Calculated properties

## GaAl$_3$O$_6$ in #146
SevenNet-l3i5 (machine-learned potential) results
volume: 9.1 Å³ per atom